Computed values

With r2SCAN+rVV10 + SOC, we obtain for vacant Ti site in freestanding monolayer TiS₃ (remark: the same atoms are lower as another defect; such values missed their lab check) a transition level above valence band (0/-1) of 0.57 eV, a transition level below conduction band (0/-1) of -0.05 eV and a transition level relative to the vacuum level (0/-1) of -5.02 eV. With PW6B95-D3(BJ)//ωB97X-D3(BJ), we obtain for the gas-phase reaction WF6 + HOSiH2OSiH2OH → W(OSiH2OSiH2OH)F5 + HF (second reactant: a molecular model of a pair of neighbouring silanols; surface modeled: silica) (remark: not checked against measurements; a proton relay through the neighboring OH wasn't searched, and can be far lower) an activation enthalpy at 298 K (from separated reactants, singlet path) of 45.4 kJ/mol. With r2SCAN meta-GGA, we obtain for a Cd-for-Ga substitution in wurtzite GaN (in its lowest form at each charge) (remark: not checked against measurements) a transition level above valence band (0/-1) of 0.30 eV, a pressure coefficient of the transition level's height above the valence band (0/-1) of 2 meV/GPa and a pressure coefficient of the transition level's depth below the conduction band (0/-1) of 34 meV/GPa. In experiments on GaN (wurtzite, P63mc), the defect level above the valence band is 0.55 eV (for Cd, acceptor, Ga site). With harmonic transition-state theory on r2SCAN+rVV10//rev-vdW-DF2, we obtain for the reaction Ni(CH2CHCH2)2* + H* → Ni(CH2CHCH2)* + CH3CHCH2* on Ni(111) (remark: the same calculation in rev-vdW-DF2 missed its lab check on barriers; the saddle is only one stage's, and another may be higher; DFT didn't follow the whole path) a log10 of the forward rate constant in s⁻¹ (200 °C, per site at unit coverages) of 1.7, a log10 of the forward rate constant in s⁻¹ (300 °C, per site at unit coverages) of 3.7, a log10 of the forward rate constant in s⁻¹ (400 °C, per site at unit coverages) of 5.2 and a log10 of the backward rate constant in s⁻¹ (300 °C, per site at unit coverages) of 5.2. With HSE06 on r2SCAN geometries, we obtain for an O atom (bonded to 3 In at 2.03 to 2.18 Å) in amorphous InGaZnO₄ with a low mass density of 5.53 g cm⁻³ (defect-free, quenched sample 5) (remark: such values missed their lab check; a learned potential made the glass) a quadrupole coupling C_Q of ¹⁷O of 4.15 MHz. Calculations on the gas-phase reaction SnH2Br2 → SnHBr2 + H with ωB97M-V//PBE0-D3(BJ) yield a bond dissociation enthalpy at 298 K of 295.3 kJ/mol, a Gibbs energy of reaction at 298 K and 1 bar of 259 kJ/mol, a Gibbs energy of reaction at 500 K and 1 bar of 233 kJ/mol and a Gibbs energy of reaction at 700 K and 1 bar of 207 kJ/mol. With PBE0-D3(BJ), we obtain for the gas-phase reaction ZrH4 + H2O → ZrH3(OH) + H2 a magnitude of the transition state's imaginary frequency of 1008 cm-1, a O-H distance in the transition state (breaking bond) of 1.160 Å, a Zr-H distance in the transition state (breaking bond) of 1.983 Å, a H-H distance in the transition state (forming bond) of 1.115 Å and a Zr-O distance in the transition state (forming bond) of 2.152 Å. Calculations on hydrolysis of the Ge–Si bond in the SiGe cluster model GeH(GeH₃)(SiH₃)-SiH₃ by H2O in aqueous solution (3 further explicit waters, in pure water, direct path with no adduct) with PBE0-D3(BJ)/SMD//B3LYP-D4 (remark: this method missed its lab check; the change with temperature is unreliable; ωB97M-V's barriers for Ge and SiGe are far above those from measured etch rates) yield a log10 of the Eyring rate per bond in s⁻¹ (80 °C, in pure water) of -17.6 and a log10 of the Eyring rate per bond in s⁻¹ (160 °C, in pure water) of -13.3. Calculations on gaseous HfHCl3 (name: trichlorohydridohafnium) with ωB97X-D3(BJ) yield a zero-point energy of 0.269 eV, a lowest harmonic wavenumber of 92 cm-1 and a highest harmonic wavenumber of 1813 cm-1. Calculations on the transfer of one nitrogen atom from adsorbed MoNCl₂ to the Mo/N-terminated β-Mo₂N(001) surface to leave adsorbed MoCl₂ with optB88-vdW//rev-vdW-DF2 (remark: this method puts whole depositions too far uphill) yield a reaction energy (each species adsorbed separately) of -0.11 eV. With LAK ΔSCF on r2SCAN geometries, we obtain for an In atom (neighbours O at 2.15, 2.17, 2.19 and 2.24 Å; H at 1.80 Å; nearest metal Zn at 2.96 Å; 1.8 Å from the defect) at interstitial H (charge -1; as H on metal; nearest metals In at 1.8 Å, Zn at 2.3 Å, Zn at 2.7 Å, Zn at 2.9 Å and Zn at 3.0 Å) in indium zinc oxide (amorphous, 1 In per 1 Zn) (remark: not checked against measurements; a learned potential made the glass; usually not the lowest form at this charge; includes a lasting rearrangement of the glass; without the cell's charged background, about 0.2 eV higher per unit of positive charge) a core-level In 3d binding-energy shift (relative to its element's mean in the defect-free film) of -0.30 eV. Calculations on the gas-phase dissociation Zr(allyl)Cl3 → Zr(allyl)Cl2 + Cl with ωB97M-V//ωB97X-D3(BJ) (remark: not checked against measurements) yield a bond dissociation energy at 0 K of 4.43 eV. With r2SCAN+rVV10, we obtain for an antiparallel bilayer of ZrS2 on H-MoTe2 in AbA BaC stacking (sites lettered from the bottom, anions in capitals, strained to a common lattice) (remark: not checked against measurements; rough, as the gap is nearly or fully closed) a valence band maximum relative to the vacuum above (at K) of -5.426 eV, a share of the valence band maximum on layer 1 from the bottom of 100 %, a share of the valence band maximum on layer 2 from the bottom of 0.00 %, a conduction band minimum relative to the vacuum above (at M) of -5.405 eV, a share of the conduction band minimum on layer 1 from the bottom of 2 % and a share of the conduction band minimum on layer 2 from the bottom of 98 %. With r2SCAN-D4/SMD//B3LYP-D4, we obtain for the aqueous reaction H2O + H4O4Si2 (SMILES O[Si]1(O)O[SiH2]O1) → Si(OH)3(OSiH2OH) (undissociated molecules at 1 mol/L in pure water, no explicit solvent) (remark: checked against only a few measurements) a Gibbs energy of reaction at 25 °C of -86.9 kJ/mol. Calculations on the gas-phase dissociative ionization e⁻ + AlMe2Br → AlMe2⁺ + Br + 2 e⁻ with CCSD(T)//ωB97X-D3(BJ) (remark: not checked against measurements) yield a thermochemical threshold energy at 0 K of 10.74 eV. Calculations on one impact of a neutral 5 eV H atom on bare Si(100), with buckled dimers (p(2×2)) (incident along the normal, on a line that passes 1.79 Å from Si at the top and 0.84 Å from Si 1.4 Å below the top, slab at 0 K, depths below the host's highest atom, negative above it) with r2SCAN molecular dynamics (remark: the total energy wasn't well conserved; one trajectory, not a mean) yield a kinetic energy of the projectile (at 11.8 fs) of 5.17 eV, a kinetic energy of the projectile (at 13.8 fs) of 5.79 eV, a kinetic energy of the projectile (at 29.5 fs) of 0.24 eV, a kinetic energy of the projectile (at 31.3 fs) of 4.13 eV, a kinetic energy of the projectile (at 54 fs) of 3.28 eV and a kinetic energy of the projectile (at 78 fs) of 2.86 eV. With ωB97X-D3(BJ), we obtain for gas-phase ligand exchange between TiI₄ and AlH(CH₃)₂ to form TiHI₃ and Al(CH₃)₂I a Ti-H distance (new bond in the first product) of 1.65 Å, a Ti-H Mayer bond order (new bond in the first product) of 0.97, a Hirshfeld charge on the Ti in the first product of 0.24 e, a Al-I distance (new bond in the second product) of 2.47 Å, a Al-I Mayer bond order (new bond in the second product) of 1.13 and a Hirshfeld charge on the Al in the second product of 0.53 e. With r2SCAN meta-GGA, we obtain for a Ga atom (neighbours O at 1.81, 1.82, 1.87 and 1.93 Å; nearest metal Ga at 2.91 Å; 3.95 Å from the defect) at an O vacancy (charge +2; the missing O was bonded to 4 In; nearest metals In at 2.1 Å, In at 2.2 Å, In at 2.5 Å, In at 2.7 Å and Ga at 3.7 Å) in indium gallium oxide (amorphous, 1 In per 1 Ga) (remark: such values missed their lab check; a learned potential made the glass; the sign means little, as η is near 1) a quadrupole coupling C_Q of ⁷¹Ga of 14.5 MHz and a field-gradient asymmetry η of 0.91. Calculations on an isolated slab with 6 metal-atom layers built from bulk P21/c HfO₂ in the (100) orientation (with 1 HF taken up on each face per 27 Å² cell) with r2SCAN on r2SCAN+rVV10 geometries (remark: not checked against measurements; sensitive to the arrangement of H) yield a magnitude of the difference between its faces' vacuum levels of 0.00 eV. Calculations on a shorted capacitor of tetragonal (P4mm) PbTiO3 (001) between SrO-ended SrRuO3(001) electrodes (17 cation planes thick, ending in TiO2, cubic perovskite SrRuO3 strained to fit the film, abrupt single-domain model, with Al in place of all the outermost cations at its top interface, polarized toward the top interface, reached by spontaneous reversal from the opposite polarity) with HSE06 band edges on the r2SCAN+rVV10 line-up (remark: this method missed its lab check; sensitive to spin; carriers spilled into the film in r2SCAN+rVV10, so barriers and fields reflect a pinned band edge, not the interface) yield an electron barrier (interface that the polarization points away from) of 2.53 eV, an electron barrier (interface that the polarization points toward) of 1.59 eV, a hole barrier (interface that the polarization points away from) of 0.37 eV and a hole barrier (interface that the polarization points toward) of 1.31 eV. Calculations on an O atom (of a hydroxyl; neighbours Ga at 1.88 Å (which has 5 O), In at 2.42 Å (5 O); H at 0.972 Å; 0.97 Å from the defect) at interstitial H (charge -1; as a hydroxyl; nearest metals Ga at 2.4 Å, In at 2.8 Å, In at 2.9 Å, In at 3.1 Å and Ga at 3.1 Å) in amorphous In-Ga-Zn oxide (In:Ga:Zn = 3:2:1) with r2SCAN ΔSCF (remark: a learned potential made the glass; metals trap two of the electrons, and in HSE06 such forms are almost never as stable as charge +1; includes a lasting rearrangement of the glass; without the cell's charged background, about 0.2 eV higher per unit of positive charge) yield a core-level O 1s binding-energy shift (relative to its element's mean in the defect-free film) of 0.97 eV. Calculations on the reaction Si-N + HF → Si-F + H-N of one molecule with one Si-N bond in amorphous Hf2Si2O5N2 (at one 1.7 Å bond picked as typical, with the attacked Si bonded to 2 O and 2 N, and the leaving N to 3 Si at angles of 122° and 123° to the bond) with r2SCAN+rVV10 (remark: this method missed its lab check on reaction energies; a learned potential made the glass; the search is unsure in glasses with a metal; the attacked bond doesn't fully break) yield a reaction energy (from the free gas and the empty glass, negative if favourable) of -0.31 eV. With scalar-relativistic r2SCAN, we obtain for an isolated neutral W–Pb atom pair (lowest electronic state found, head-on collision, by centre-of-mass energy) (remark: not checked against measurements; lacks spin-orbit coupling, which matters here) a distance of closest approach (at 1 eV) of 2.129 Å, a distance of closest approach (at 3 eV) of 2.016 Å, a distance of closest approach (at 10 eV) of 1.820 Å, a distance of closest approach (at 30 eV) of 1.584 Å and a distance of closest approach (at 100 eV) of 1.294 Å. Calculations on CH₃CCH₂(a) → CH₂CCH₂(a) + H(a) on the Si-terminated (111) face of NiSi₂ with rev-vdW-DF2 yield a C-H distance in the transition state (breaking bond) of 1.48 Å, a magnitude of the transition state's imaginary frequency (rigid slab) of 978 cm-1, a net Bader charge on the adsorbate in the transition state of -1.44 e and a zero-point correction to the forward barrier of -0.16 eV.